Computed values

amorphous In-Ga-Zn oxide (In:Ga:Zn = 1:1:2), In atom (with a share of the trapped electrons; neighbours O at 2.10, 2.14, 2.20 and 2.43 Å; nearest metal Zn at 2.76 Å; 3.35 Å from the defect) at an O vacancy holding one H (charge -1; as H on metal; the missing O was bonded to 1 In, 1 Ga and 2 Zn; nearest metals Zn at 1.9 Å, Zn at 1.9 Å, In at 2.5 Å, Ga at 2.9 Å and In at 3.4 Å) by r²SCAN (remark: a learned potential made the glass; it may ionize in a larger cell; metals trap two of the electrons, and in HSE06 such forms are almost never as stable as charge +1; includes a lasting rearrangement of the glass) -> gain ΔN<sub>s</sub> in sphere-integrated s-state occupation, referenced to the same atom in the defect-free system 0.17
elementary step SiF<sub>2</sub>I<sub>2</sub>* → SiF<sub>2</sub>I* + I* on the Ni-terminated (100) surface of δ-Ni<sub>2</sub>Si (axes b < a < c) by harmonic transition-state theory on RPBE//rev-vdW-DF2 (remark: a bond is so stretched that an adsorbate may be little more than its pieces) -> 300 °C reverse rate constant per site at unit coverages, log10(k/s⁻¹) -5.6
amorphous-phase InGaZnO<sub>4</sub>, Ga atom (bonded to 5 O at 1.86 to 2.01 Å), quenched, defect-free, sample ID 6 by r²SCAN (remark: such values missed their lab check; a learned potential made the glass) -> ⁷¹Ga C_Q 13.0 MHz, quadrupole asymmetry parameter η 0.57
single Mo adatom on Mo(110), with half a layer of O in threefold hollows (2×1), adsorbate–surface reactions permitted by GGA-PBEsol (remark: the same calculation in r2SCAN+rVV10 missed its lab check; it reacts with the surface, and a lower structure may well be missing) -> binding energy relative to the free atom (positive = bound) 4.86 eV
rearranged surface-fluorinated m-ZrO<sub>2</sub>(-111) slab bearing F, with HF adsorbed at an areal density of 3.0 nm⁻², cell area 1.33 nm² by RPBE//r2SCAN+rVV10 (remark: a rebuilt layer, which a real surface needn't reach) -> change in vacuum level on surface modification, aligned to the potential in the slab interior -0.06 eV
gas-phase dissociative electron attachment e⁻ + HfCp2(NH2) → HfCp2⁻ + NH2 by B2GP-PLYP-D3(BJ)//ωB97X-D3(BJ) (remark: not checked against measurements) -> thermodynamic energy threshold E<sub>thr</sub> at 0 K 4.42 eV
one C atom on free-standing monolayer h-BN with a single N vacancy, the relaxed defect's two sides differ, and one is called the upper by RPBE-D3(0) on r2SCAN+rVV10 geometries (remark: barely checked against measurements) -> energy released on binding the free atom at its most stable site 10.42 eV
the gas-phase reaction HfF4(NH3) → HfF4 + NH3 by ωB97M(2)//PBE0-D3(BJ) (remark: not checked against measurements) -> BDE at 298 K 100.8 kJ/mol